DFT results

## Sc4Hf3O12 (R3)
DFT (r2SCAN) results
bulk modulus: 204 GPa